DFT results

Q: What does r2SCAN+rVV10 give for a single W adatom on diamond(111), with one H on each top C atom (remark: a lower site between the capping atoms may have been missed)?
A: The shortest distance to an H atom at the most stable adsorption site is 2.57 Å, the perpendicular height over the clean surface's highest atom, in the most favorable site is 2.14 Å, the Bader charge in the most favourable adsorption site is 0.04 e and the magnitude of the adatom's Hirshfeld magnetic moment (spin only) at the lowest-energy site is 5.61 μ_B.